{"compound": "zinc-blende aluminum arsenide(110) surface", "space_group": "F-43m", "system": "12.2-Å-thick slab", "method": "PBE0@PBE", "computed minimum direct energy gap [eV]": 2.922, "experiment": "bulk AlAs (F-43m): smallest direct gap 3.13 eV (Gamma-Gamma)"}
{"compound": "In3GaSe3S", "space_group": "Cm", "system": "sheet, 1 layer", "method": "r2SCAN+D4", "remark": "doubtful", "ionization potential (IP) [eV]": 6.23}